An isolated sheet of Bi4Sb2S9 was studied in r2SCAN (remark: doubtful), where its hole mass (harmonic mean over directions) equals 1.217 m_e.
LuAlO3 (R3c) was studied in PBE (remark: doubtful), where its hole mass (harmonic mean over directions) equals 1.750 m_e.
SnHfGeSiO8 (C2) was studied in PBEsol (remark: doubtful), where its hole mass (harmonic mean over directions) equals 1.303 m_e.
Within r2SCAN, Al6PSb3As2 (Pm) is found to have a hole mass (harmonic mean over directions) of 0.236 m_e and an energy of mixing from Al6PAs5 and Al6PSb5 in the Pm structure of 28.83 meV/atom.
Within WC, a sheet of Ge2SSe (P21/m) (4 layers) (remark: doubtful) is found to have a hole mass (harmonic mean over directions) of 0.532 m_e.
ScInN2 (R3m) was studied in rev-vdW-DF2, where its hole mass (harmonic mean over directions) equals 0.950 m_e.
Within PBEsol, Ga2TlNaTe4 (I422) is found to have a hole mass (harmonic mean over directions) of 0.476 m_e, a shear modulus (Hill average) of 15.75 GPa, a Young's modulus (Hill average) of 39.64 GPa, a highest zone-centre vibration of the computed cell of 221.9 cm⁻¹, an energy of mixing from TlGaTe2 and NaGaTe2 in the I4/mcm structure of -5.923 meV/atom and a Poisson's ratio (Hill average) of 0.258.
Ga4Te2SeS (Cm) was studied in r²SCAN+D4, where its hole mass (harmonic mean over directions) equals 0.353 m_e.
P-AuBr was studied in vdW-DF-cx, where its hole mass (harmonic mean over directions) equals 0.688 m_e.
La2OS2 (P21/c) was studied in PBEsol (remark: doubtful), where its hole mass (harmonic mean over directions) equals 0.866 m_e.
AlBiLa2O6 (R-3) was studied in PBE, where its hole mass (harmonic mean over directions) equals 2.034 m_e, its shear modulus (Hill average) equals 43.69 GPa, its Young's modulus (Hill average) equals 116.8 GPa, its elastic constant C11 equals 230.7 GPa, its elastic constant C12 equals 103.3 GPa and its elastic constant C13 equals 58.44 GPa.
Within r2SCAN, InAgBr4 (P21/c) is found to have a hole mass (harmonic mean over directions) of 1.305 m_e.